formula & symmetry & case & theory & remark & result \\
\hline
clean Si(111)-2×2 with adatoms & - & reaction NH3(g) → NH2* + H* (dissociative adsorption; NH2 goes to the Si adatom and H to the Si rest atom) at an adatom and the nearest rest atom (bare Si and bare Si), 1.54 nm² cell & transition-state theory on rev-vdW-DF2//r2SCAN+rVV10 & r2SCAN+rVV10 missed its lab check on barriers; a spin crossing wasn't calculated; the surface has already gained unpaired spins & log10 of the rate constant (s⁻¹) for reaction from the adsorbed state at 400 °C 9.7; log10 of the rate constant (s⁻¹) for reaction from the adsorbed state at 600 °C 10.3; log10 of the rate constant (s⁻¹) for reaction from the adsorbed state at 800 °C 10.7; log10 of the rate constant (s⁻¹) for reaction from the adsorbed state at 1000 °C 11.0 \\
CW$_{2}$ & P$\bar{3}$1m & Mo impurity, rich limits set by the pure elements or spontaneous vacancies, ignoring other compounds & r2SCAN & not checked against measurements & equilibrium interstitial diffusion activation energy Q in the W-rich limit, measured from its lowest-energy site 6.98 eV; equilibrium interstitial diffusion activation energy Q in the C-rich limit, measured from its lowest-energy site 7.02 eV \\
gaseous WO2I2 & - & - & PBE0-D3(BJ) & - & μ 2.52 D; HOMO level -8.41 eV; calculated H-L gap 4.86 eV; zero-point vibrational energy (ZPVE) 20.7 kJ mol⁻¹; standard molar entropy at 298 K 380 J/(mol K); harmonic wavenumber of the strongest infrared band 1019 1/cm \\
near-interface Si dangling-bond defect backed by one Si and two O in SiO$_{2}$ on Si(110) & - & 1.4 Å into the amorphous SiO2 from interface 1, total charge 0, reaction: Si• + H2O → Si-OH + H & LC-ωPBE & one path at one site in one model; the released atom ends up bonded, not free; an end point may not be fully relaxed; more than one step, with one saddle converged; not checked against measurements & transition-state energy relative to the isolated neutral dangling bond and gas-phase H$_{2}$O 0.57 eV \\
Ti & P6$_{3}$/mmc & interstitial oxygen atom at an I₂-type stacking fault on (0001) & PBEsol on r2SCAN geometries & not checked against measurements; the reference site may not be converged & segregation energy for the most stable site in the planar fault, with negative values meaning binding -0.102 eV \\
SiO2 on Si3N4 & - & Si atom (bonded to 4 N at 1.74 to 1.80 Å; 6.8 Å into the amorphous Si3N4 from the interface) in a stack & HSE06 ΔSCF & atoms' shifts narrowly missed their lab check; one small model of the interface; the frozen core made Si's shifts 12% too large in test molecules & Si 2p chemical shift from the average binding energy in the bulk-like region of the amorphous Si$_{3}$N$_{4}$ 0.34 eV \\
gaseous TaMe2⁺ & - & triplet, cation of: dimethyltantalum & PBE0-D3(BJ)//ωB97X-D3(BJ) & the singlet is spin-contaminated, so the true gap is probably about twice this & singlet–triplet electronic energy gap (E$_{S}$ − E$_{T}$) 0.17 eV \\
SiH$_{4}$/hydroxylated bixbyite Y$_{2}$O$_{3}$(111), bridging OH density 3.1 nm⁻² & - & coverage 0.52 per nm², intact & RPBE-D3//r2SCAN+rVV10 & not checked against measurements & binding energy to the surface (negative if bound) -0.49 eV \\
amorphous In-Ga oxide (In:Ga = 1:1) & - & O atom (neighbours Ga at 1.80 Å (which has 5 O), Ga at 1.86 Å (4 O), In at 2.07 Å (4 O); 3.74 Å from the defect) at an O vacancy holding one H (charge 0; as H on metal; the missing O was bonded to 3 In; nearest metals In at 1.9 Å, In at 2.1 Å, Ga at 3.2 Å, In at 3.3 Å and In at 3.5 Å) & r2SCAN & a learned potential made the glass; it may ionize in a larger cell; this form is never the stable one in HSE06 & s-orbital spin population in the atom's PAW sphere 0.006 electrons; p component of the local spin magnetization in the PAW sphere 0.050 electrons \\
gas-phase dissociative ionization e⁻ + Mg(tBu)Cl → MgCl⁺ + tBu + 2 e⁻ & - & - & ωB97M-V//ωB97X-D3(BJ) & not checked against measurements & thermochemical threshold E$_{th}$(0 K) 9.73 eV \\
isolated Cs⁰–W⁰ atom pair & - & lowest electronic state found, relative to the separate atoms & scalar-relativistic LDA & not checked against measurements & pair interaction energy at an interatomic distance of 0.4 Å 8591.8 eV; pair interaction energy at an interatomic distance of 0.45 Å 5943.2 eV; pair interaction energy at an interatomic distance of 0.5 Å 4256.5 eV; pair interaction energy at an interatomic distance of 0.6 Å 2341.9 eV; pair interaction energy at an interatomic distance of 0.7 Å 1344.9 eV; pair interaction energy at an interatomic distance of 0.8 Å 798.4 eV \\
initially bare Mo(110), after adsorbing 7.2 Br per nm² & - & reaction Br(g) → Br(surface), 0.84 nm² cell & RPBE//r2SCAN+rVV10 & r2SCAN+rVV10 missed its lab check & integral reaction energy at this coverage, averaged from zero coverage -3.19 eV \\